Calculated properties

CN₃Ti₄ (C2/m)
functional: LAK
remark: doubtful: it includes the strain energy of another functional's geometry
energy of formation: -1.61 eV per atom